Simulation summary

[PBEsol+DMFT] Mn₂Pd₂Ni₃ (#12): largest lasting moment of a d shell in the paramagnet = 3.713 μB, largest instantaneous moment of a d shell = 3.838 μB
[PBEsol+DMFT] Li₂MoTe₄ (#121), external pressure of 1 GPa: largest lasting moment of a d shell in the paramagnet = 0.000 μB, largest instantaneous moment of a d shell = 1.779 μB
[PBEsol+DMFT] HfPd₂In (#123): largest lasting moment of a d shell in the paramagnet = 0.008 μB, largest instantaneous moment of a d shell = 0.775 μB, mass enhancement of the quasiparticles = 1.011
[PBEsol+DMFT] Mn₂MoN (#160): largest lasting moment of a d shell in the paramagnet = 1.250 μB, largest instantaneous moment of a d shell = 2.370 μB, mass enhancement of the quasiparticles = 2.120
[PBEsol+DMFT] Co₂Pt₂Ni₃ (#12), +2.4% strain along the [010] axis, no transverse cell relaxation: largest lasting moment of a d shell in the paramagnet = 1.292 μB, largest instantaneous moment of a d shell = 1.790 μB, mass enhancement of the quasiparticles = 2.593
[PBEsol+DMFT] Ni3AuC (Pm-3m), on the lattice of Ni3AuO: largest lasting moment of a d shell in the paramagnet = 0.213 μB, largest instantaneous moment of a d shell = 1.063 μB, mass enhancement of the quasiparticles = 1.619
[PBEsol+DMFT] Ca₃FeRuO₈ (#160), lattice fixed to that of Ba₃FeRuO₈: largest lasting moment of a d shell in the paramagnet = 3.798 μB, largest instantaneous moment of a d shell = 3.952 μB
[PBEsol+DMFT] ScTi₂As (#63): largest lasting moment of a d shell in the paramagnet = 0.285 μB, largest instantaneous moment of a d shell = 1.684 μB, mass enhancement of the quasiparticles = 1.203